| Crystal | Symmetry | Method | Imaginary part of the dielectric constant due to interband transitions at 3 eV | Imaginary part of the dielectric constant due to interband transitions at 5 eV |
|---|---|---|---|---|
| Mg₂PdGa₃ | Pmm2, no. 25 | r2SCAN meta-GGA | 13 | 4.9 |